NiCuSb (P63/mmc, hexagonal) | r2SCAN meta-GGA | magnetization M 0.0 Bohr magnetons per atom
Li2Ca4Si2O9 (I-42m, tetragonal) | r2SCAN meta-GGA | ρ_calc 3.05 g/cm3 | atomization energy per atom 5.80 eV per atom
alpha-PbSnF4 (P4/nmm) | r2SCAN meta-GGA | ρ_calc 6.84 g/cm3 | formation energy with respect to competing phases 4 meV/atom | atomization energy per atom 4.09 eV per atom; vs experimental value: density = 6.57 g/cm³ (tetragonal, X-ray density)
CaZr2N3 (P-3m1) | GGA-PBEsol | resistivity of a square wire of width 8 nm at room temperature 47.0 μΩ-cm